Computed values

compound, case, theory, remark, result
splitting of CHCHCHCHC* into co-products CHCHCHC* and CH* on the (111) face of platinum, -, rev-vdW-DF2, this method missed its lab check, Ea from the adsorbed reactant 1.28 eV
HCl* → Cl* + H* on Si-terminated Mo3Si(110) with 8.9 C/nm² precoverage, simulation cell of 1.35 nm² in the surface plane, RPBE//rev-vdW-DF2, the surface itself rearranges; may include a further rebuilding of the surface, "Ea from the adsorbed reactant 0.44 eV; Ea,rev (from separately adsorbed products) 2.15 eV"
reaction Ru(dmpd)2* → Ru(dmpd)* + dmpd* on Ru(0001) precovered with 5.0 H per nm², "1.59 nm² cell, dmpd: 2,4-dimethylpentadienyl", r²SCAN+rVV10//rev-vdW-DF2, "the same calculation in rev-vdW-DF2 missed its lab check on clean surfaces' barriers; the barrier may be far too high, as the path may not begin at the reactant's lowest pose; the search may have missed a lower arrangement of the layer; DFT didn't follow the whole path; the saddle is mainly another motion than the bond's breaking", Ea from the adsorbed reactant 0.96 eV
surface step BH2OC(CF3)(CHC(CF3)(O))* → BHOC(CF3)(CHC(CF3)(O))* + H* on the Rh(211) surface, -, RPBE//rev-vdW-DF2, "a lower, chelated state may have been missed; the top lies below the separated reactants or products", Ea from the adsorbed reactant -0.25 eV